Computed values

The (100) facet of zircon ThGeO4 (thickness t = 10.9 Å) was studied in HSE06+D3(BJ), where its calculated band gap equals 5.40 eV.
The (001) facet of NiS (space group Fm-3m, cubic) (thickness t = 9.3 Å) was studied in GGA-PBEsol, where its density of states within about 0.2 eV of the Fermi level equals 0.882 states/eV per atom.
Within r²SCAN, the (010) facet of Ga3PAs2 (space group Imm2, orthorhombic) (thickness t = 11.8 Å) is found to have an ionization potential of 5.25 eV.
Within MACE-MPA-0 (machine-learned potential), Zn15P2S13 (space group Cm) (middle pair) is found to have an interaction energy of the pair (negative for attraction) of 0.019 eV.